Computed values

C11H8AuCl2N (Cc) by r²SCAN+rVV10 -> nearest-neighbour bond length d(H–C) 1.08 Å, nearest-neighbour bond length d(N–C) 1.34 Å, nearest-neighbour C–C distance 1.38 Å, nearest-neighbour bond length d(Au–C) 2.02 Å, nearest-neighbour bond length d(Au–Cl) 2.29 Å
YAgNpS4 (Imma) by r²SCAN+rVV10 -> nearest-neighbour bond length d(Ag–S) 2.56 Å, nearest-neighbour bond length d(Np–S) 2.68 Å, nearest-neighbour bond length d(Y–S) 2.72 Å
Ca6AsP2N (P21/c) by r2SCAN meta-GGA -> nearest-neighbour bond length d(Ca–N) 2.43 Å, nearest-neighbour bond length d(Ca–As) 2.82 Å, nearest-neighbour bond length d(Ca–P) 2.88 Å
C12H10Br2FeN2O6 (P21/c) by r²SCAN+rVV10 -> nearest-neighbour bond length d(Fe–O) 2.09 Å
V3Cr13 (Amm2) by r2SCAN meta-GGA -> nearest-neighbour Cr–Cr distance 2.55 Å, nearest-neighbour bond length d(V–Cr) 2.55 Å
BaCaSi4 (Pbam) by r2SCAN meta-GGA -> nearest-neighbour Si–Si distance 2.34 Å, nearest-neighbour bond length d(Ca–Si) 3.02 Å, nearest-neighbour bond length d(Ba–Si) 3.46 Å
ScGeTe3 (P21/m) by r²SCAN+rVV10 -> nearest-neighbour bond length d(Ge–Te) 2.78 Å, nearest-neighbour bond length d(Sc–Te) 2.82 Å
Zr5Ir (C2/m) by r2SCAN meta-GGA -> nearest-neighbour bond length d(Zr–Ir) 2.77 Å, nearest-neighbour Zr–Zr distance 3.04 Å
ScRu3Ga2 (P-3m1) by r2SCAN meta-GGA -> nearest-neighbour bond length d(Ru–Ga) 2.59 Å, nearest-neighbour bond length d(Sc–Ru) 2.62 Å
ZrPtAl (P-62m) by r2SCAN meta-GGA -> nearest-neighbour bond length d(Pt–Al) 2.61 Å, nearest-neighbour bond length d(Zr–Pt) 2.82 Å
Hf4Ti2Ga3C3 (C2/c) by r2SCAN meta-GGA -> nearest-neighbour bond length d(Ti–C) 2.14 Å, nearest-neighbour bond length d(Hf–C) 2.25 Å, nearest-neighbour bond length d(Ti–Ga) 2.83 Å
monoclinic Li3Fe2(PO4)3 by r²SCAN+U -> nearest-neighbour bond length d(P–O) 1.51 Å, nearest-neighbour bond length d(Fe–O) 1.89 Å, nearest-neighbour bond length d(Li–O) 1.91 Å
BaSrAgGe (F-43m) by r2SCAN meta-GGA -> nearest-neighbour bond length d(Ba–Ag) 3.43 Å, nearest-neighbour bond length d(Sr–Ag) 3.43 Å, nearest-neighbour bond length d(Sr–Ge) 3.43 Å
Zr6AuSn (Pm-3) by r2SCAN meta-GGA -> nearest-neighbour Zr–Zr distance 2.72 Å, nearest-neighbour bond length d(Zr–Au) 3.10 Å, nearest-neighbour bond length d(Zr–Sn) 3.12 Å
Cs2Li2SnCl6 (C2/m) by r²SCAN+rVV10 -> nearest-neighbour bond length d(Li–Cl) 2.23 Å, nearest-neighbour bond length d(Sn–Cl) 2.82 Å, nearest-neighbour bond length d(Cs–Cl) 3.47 Å
Ti2Ir5Si (Pbam) by r2SCAN meta-GGA -> nearest-neighbour bond length d(Ir–Si) 2.47 Å, nearest-neighbour bond length d(Ti–Ir) 2.64 Å
Ca4AuBi2 (R-3m) by r²SCAN+rVV10 -> nearest-neighbour bond length d(Ca–Au) 3.17 Å, nearest-neighbour bond length d(Ca–Bi) 3.18 Å
EuYb2SbBr3 (P4/mmm) by r²SCAN+rVV10 -> nearest-neighbour bond length d(Eu–Br) 3.02 Å, nearest-neighbour bond length d(Yb–Br) 3.02 Å, nearest-neighbour bond length d(Yb–Sb) 3.02 Å
Hf2TaPd (P4/mmm) by r2SCAN meta-GGA -> nearest-neighbour bond length d(Hf–Pd) 2.88 Å, nearest-neighbour bond length d(Hf–Ta) 2.95 Å
LiMgAsO4 (Cmcm) by r2SCAN meta-GGA -> nearest-neighbour bond length d(As–O) 1.67 Å, nearest-neighbour bond length d(Li–O) 1.92 Å, nearest-neighbour bond length d(Mg–O) 2.04 Å
Ba2Pd2In (C2/c) by r2SCAN meta-GGA -> nearest-neighbour bond length d(Pd–In) 2.82 Å, nearest-neighbour bond length d(Ba–Pd) 3.33 Å
CsAgNiCl6 (P312) by r²SCAN+U+rVV10 -> nearest-neighbour bond length d(Ni–Cl) 2.40 Å, nearest-neighbour bond length d(Ag–Cl) 2.50 Å, nearest-neighbour bond length d(Cs–Cl) 3.41 Å
SrCa2SbO6 (P1) by r2SCAN meta-GGA -> nearest-neighbour bond length d(Sb–O) 1.96 Å, nearest-neighbour bond length d(Ca–O) 2.26 Å, nearest-neighbour bond length d(Sr–O) 2.39 Å
Na3BaSr2Sb3 (Amm2) by r²SCAN+rVV10 -> nearest-neighbour bond length d(Na–Sb) 3.12 Å, nearest-neighbour bond length d(Sr–Sb) 3.44 Å, nearest-neighbour bond length d(Ba–Sb) 3.54 Å